DFT results

crystal  symmetry  case  theory  remark  result
cubic Mo-Rh-Ga compound Mo6RhGa  Pm-3, #200  -  PBEsol+DMFT  -  maximum PM-phase persistent d-shell moment 0.126 μ_B; largest instantaneous d-shell moment m_inst 1.770 μ_B; quasiparticle mass renormalization 1.120
LaZrCo2Si2  P-3m1  -  PBEsol+DMFT  -  maximum PM-phase persistent d-shell moment 0.262 μ_B; largest instantaneous d-shell moment m_inst 1.443 μ_B; quasiparticle mass renormalization 1.334
tetragonal Ta-Ti-Co compound TaTiCo6  I4mm, #107  1 + 1 superlattice  PBEsol+DMFT  -  maximum PM-phase persistent d-shell moment 0.392 μ_B; largest instantaneous d-shell moment m_inst 1.611 μ_B; quasiparticle mass renormalization 1.588
hexagonal hafnium nickel germanide (HfNiGe)  P-6m2, #187  -  PBEsol+DMFT  -  maximum PM-phase persistent d-shell moment 0.050 μ_B; largest instantaneous d-shell moment m_inst 1.003 μ_B; quasiparticle mass renormalization 1.122
orthorhombic manganese iron germanide (Mn3Fe3Ge2)  Pmmm, #47  1 + 1 superlattice  PBEsol+DMFT  -  maximum PM-phase persistent d-shell moment 2.587 μ_B; largest instantaneous d-shell moment m_inst 2.954 μ_B
hexagonal strontium nickel sulfide (SrNiS3)  P6_3/mmc, #194  -  PBEsol+DMFT  -  maximum PM-phase persistent d-shell moment 0.000 μ_B; largest instantaneous d-shell moment m_inst 1.099 μ_B
orthorhombic Hf-Ir-Ni compound Hf2Ir3Ni3  Pmmm, #47  -  PBEsol+DMFT  -  maximum PM-phase persistent d-shell moment 0.148 μ_B; largest instantaneous d-shell moment m_inst 1.045 μ_B; quasiparticle mass renormalization 1.305
orthorhombic Pt-Pd-Fe-Co compound Pt2Pd2Fe3Co3  Pmn2_1, #31  2 + 2 superlattice  PBEsol+DMFT  -  maximum PM-phase persistent d-shell moment 2.515 μ_B; largest instantaneous d-shell moment m_inst 2.765 μ_B
TiCrMo2C2N2  P3m1  1 + 1 superlattice  PBEsol+DMFT  -  maximum PM-phase persistent d-shell moment 0.195 μ_B; largest instantaneous d-shell moment m_inst 1.875 μ_B; quasiparticle mass renormalization 1.187
tetragonal Nb-Fe-Pt compound NbFe2Pt  P4/mmm, #123  -  PBEsol+DMFT  -  maximum PM-phase persistent d-shell moment 0.834 μ_B; largest instantaneous d-shell moment m_inst 1.958 μ_B; quasiparticle mass renormalization 2.025
TaPd  P4/nmm  -  PBEsol+DMFT  -  maximum PM-phase persistent d-shell moment 0.000 μ_B; largest instantaneous d-shell moment m_inst 0.820 μ_B; quasiparticle mass renormalization 1.008
tetragonal calcium rhodium silicide (CaRhSi)  P4/nmm, #129  -  PBEsol+DMFT  -  maximum PM-phase persistent d-shell moment 0.033 μ_B; largest instantaneous d-shell moment m_inst 1.138 μ_B; quasiparticle mass renormalization 1.025
VSe2  P-3m1  -  PBEsol+DMFT  -  maximum PM-phase persistent d-shell moment 0.541 μ_B; largest instantaneous d-shell moment m_inst 1.916 μ_B; quasiparticle mass renormalization 1.531
monoclinic Nb-Mo compound NbMo5  C2/m, #12  -  PBEsol+DMFT  -  maximum PM-phase persistent d-shell moment 0.089 μ_B; largest instantaneous d-shell moment m_inst 1.756 μ_B; quasiparticle mass renormalization 1.098
orthorhombic Fe-Ni-Co-Al compound FeNiCo6Al4  Pmmm, #47  1 + 1 superlattice  PBEsol+DMFT  -  maximum PM-phase persistent d-shell moment 2.529 μ_B; largest instantaneous d-shell moment m_inst 2.760 μ_B
CoPtCu  C2/m  -  PBEsol+DMFT  -  maximum PM-phase persistent d-shell moment 1.440 μ_B; largest instantaneous d-shell moment m_inst 1.809 μ_B; quasiparticle mass renormalization 3.038
monoclinic Ti-Ag-Au compound Ti2AgAu  P2/m, #10  2 + 2 superlattice  PBEsol+DMFT  -  maximum PM-phase persistent d-shell moment 0.639 μ_B; largest instantaneous d-shell moment m_inst 1.776 μ_B; quasiparticle mass renormalization 1.647
tetragonal NiSiGe  P4/nmm, #129  1 + 1 superlattice  PBEsol+DMFT  -  maximum PM-phase persistent d-shell moment 0.025 μ_B; largest instantaneous d-shell moment m_inst 0.979 μ_B; quasiparticle mass renormalization 1.078
trigonal cobalt aluminum silicide (Co2AlSi2)  P-3m1, #164  -  PBEsol+DMFT  -  maximum PM-phase persistent d-shell moment 0.035 μ_B; largest instantaneous d-shell moment m_inst 1.284 μ_B; quasiparticle mass renormalization 1.186
Rh3Sn  Pm-3m  -  PBEsol+DMFT  -  maximum PM-phase persistent d-shell moment 0.094 μ_B; largest instantaneous d-shell moment m_inst 1.232 μ_B; quasiparticle mass renormalization 1.183
orthorhombic VWBC  Pmn2_1, #31  1 + 1 superlattice  PBEsol+DMFT  -  maximum PM-phase persistent d-shell moment 0.107 μ_B; largest instantaneous d-shell moment m_inst 1.726 μ_B; quasiparticle mass renormalization 1.113
tetragonal Ta-Nb-Ga compound TaNbGa  I4mm, #107  -  PBEsol+DMFT  -  maximum PM-phase persistent d-shell moment 0.123 μ_B; largest instantaneous d-shell moment m_inst 1.733 μ_B; quasiparticle mass renormalization 1.064
tetragonal Mg-Nd-Co-Cd compound MgNd2CoCd  P4/mmm, #123  -  PBEsol+DMFT  -  maximum PM-phase persistent d-shell moment 0.074 μ_B; largest instantaneous d-shell moment m_inst 1.324 μ_B; quasiparticle mass renormalization 1.051
monoclinic HfTiGe2O8  P2/c, #13  2 + 2 superlattice  PBEsol+DMFT  -  maximum PM-phase persistent d-shell moment 0.014 μ_B; largest instantaneous d-shell moment m_inst 1.149 μ_B
tetragonal tantalum niobium silicide (TaNb2Si2)  P4/mbm, #127  -  PBEsol+DMFT  -  maximum PM-phase persistent d-shell moment 0.082 μ_B; largest instantaneous d-shell moment m_inst 1.704 μ_B; quasiparticle mass renormalization 1.046
orthorhombic Ni-Mn-Fe compound Ni2MnFe  Pmma, #51  2 + 2 superlattice  PBEsol+DMFT  not the ground state  maximum PM-phase persistent d-shell moment 2.462 μ_B; largest instantaneous d-shell moment m_inst 2.967 μ_B
NbVSe4  R3m  2 + 2 superlattice  PBEsol+DMFT  -  maximum PM-phase persistent d-shell moment 0.679 μ_B; largest instantaneous d-shell moment m_inst 1.950 μ_B; quasiparticle mass renormalization 1.488
Cu3FeSe2S2  P-42m  2 + 2 superlattice  PBEsol+DMFT  -  maximum PM-phase persistent d-shell moment 2.366 μ_B; largest instantaneous d-shell moment m_inst 2.698 μ_B
BaSrRuNbO6  R-3m  2 + 2 superlattice  PBEsol+DMFT  -  maximum PM-phase persistent d-shell moment 0.837 μ_B; largest instantaneous d-shell moment m_inst 1.405 μ_B; quasiparticle mass renormalization 2.942
tetragonal Ti-Fe-Ir-Rh compound Ti4Fe2IrRh  P4/mmm, #123  1 + 1 superlattice  PBEsol+DMFT  -  maximum PM-phase persistent d-shell moment 0.795 μ_B; largest instantaneous d-shell moment m_inst 1.843 μ_B; quasiparticle mass renormalization 1.695
tetragonal Ta-W-Ti compound Ta2WTi  P4/mmm, #123  -  PBEsol+DMFT  -  maximum PM-phase persistent d-shell moment 0.258 μ_B; largest instantaneous d-shell moment m_inst 1.634 μ_B; quasiparticle mass renormalization 1.091
cubic Cr-Ir compound CrIr3  Pm-3m, #221  -  PBEsol+DMFT  -  maximum PM-phase persistent d-shell moment 0.995 μ_B; largest instantaneous d-shell moment m_inst 2.252 μ_B; quasiparticle mass renormalization 1.690